Within HSE06, the (010) surface of In3AsSe2S (Pmn21) (ending in In over Se, from the bulk band edges) is found to have an ionization energy of 6.3 eV.

Within r²SCAN with HSE06 band edges, orthorhombic Na2LuMoO4(PO4) (Ibca) (remark: only lower bounds) is found to have an n-type pinning energy below the conduction band minimum of 1.07 eV.

I substituting for Te in chalcopyrite AgAlTe2 (Δμ at the growth limit of lowest defect ΔHf) was studied in r²SCAN+rVV10 with HSE06 band edges, where its E_form at the VBM (q = +1) equals 0.27 eV, its E_form at the VBM (q = 0) equals 1.84 eV and its E_form at the VBM (q = -1) equals 3.63 eV.

Within r²SCAN with HSE06 band edges, H at an interstitial site in monoclinic zinc molybdenum oxide (ZnMo2O7) (P21) is found to have a ZPL for capture of a valence-band hole (initial charge state 0) of 3.48 eV, a relaxation energy for hole capture in charge state 0 of 0.77 eV, an avg. phonon energy (h⁺ capture at q = 0) of 92 meV, a lower bound on the electron–phonon coupling strength (Huang–Rhys S) for hole capture at defect charge 0 of 8.3, a classical barrier for nonradiative hole capture in charge state 0 of 2.40 eV and a luminescence peak if a centre of charge 0 captures a hole radiatively of 2.71 eV.

Nb5Ge3B (P63/mcm) was studied in r2SCAN, where its cell volume per atom equals 15 Å³ per atom.

Bi on the Ga site in trigonal BiGaTeO6 (P312) (Δμ at the growth limit of lowest defect ΔHf) was studied in r²SCAN with HSE06 band edges (remark: further charges may be stable), where its E_form at the VBM (q = +2) equals -0.45 eV, its E_form at the VBM (q = +1) equals 0.97 eV and its E_form at the VBM (q = 0) equals 1.97 eV.

A (100) slab of orthorhombic gallium aluminum phosphide (GaAl4P5) (Imm2) (terminated by GaAl4P5 over GaAl4P5, from the bulk band edges) was studied in HSE06, where its conduction band minimum below the vacuum level equals 3.9 eV.

Within r2SCAN, a chemically disordered alloy of Ni3Ge0.75Ga0.25 (Pm-3m) is found to have a mixing energy of -1.3 meV atom⁻¹, an interaction parameter Ω of -0.028 eV per shared site, a net spin magnetization of 0.10 μB/atom, a density of 9.33 g cm⁻³ and a volume in excess of the Vegard's law prediction of 0.0 %.

The (10-11) surface of Ba4Sr8Ca (R-3m) (ending in Sr over Ba, Sr, Sr, Ba, Sr and Ca) was studied in r2SCAN, where its surface energy equals 0.5 J m-2.

Within r²SCAN+rVV10, a (11-20) slab of hexagonal calcium silver antimonide (CaAgSb) (P63mc) (terminated by CaAgSb over CaAgSb, from the bulk band edges) is found to have an ionization energy of 3.6 eV.

monoclinic cesium tin hydride (CsSnH) (P21/m) was studied in r²SCAN+rVV10, where its energy cost of exfoliation per unit area (ΔE_exf) equals 17.4 meV/Å^2, its layer exfoliation energy (ΔE_exf) equals 79 meV atom⁻¹ and its single-layer ionization energy (IE) equals 2.05 eV.

Within r²SCAN+rVV10, the NaCl-type ScBi (110) surface (terminated by half a plane of ScBi over ScBi) is found to have a half the trace of the surface stress tensor (tensile positive) of 0.8 N/m.